First-principles data

With r2SCAN+rVV10, we obtain for adsorbed AsH3 on bare Ir(111) (non-dissociative adsorption, θ = 0.98 nm⁻²) (remark: at best metastable, as a reacted form is lower in r2SCAN+rVV10) a d_min(As_ads-Ir_surf) of 2.37 Å and a largest As-H bond length change upon adsorption of -0.012 Å.